Computed values

Calculations on a missing Fe atom (VFe) in FeSi₄P₄ (P1, no. 1) with r²SCAN with HSE06 band edges yield an emission width at 300 K (hole capture at charge -1) of 0.23 eV.
With HSE06, we obtain for the (1 0 0) surface of BaTe₂F₁₀ (C2/c, no. 15) (F termination above F and Te, from the bulk band edges) an electron affinity of 1.75 eV.